Simulation summary

* InNbRuS₅ (space group P1): r2SCAN+rVV10 heat of formation -0.87 eV/atom